{"compound": "SnInAg(11-20)", "space_group": "#160", "system": "8.4 Å thin film", "method": "DFT (r2SCAN)", "work function [eV]": 4.1}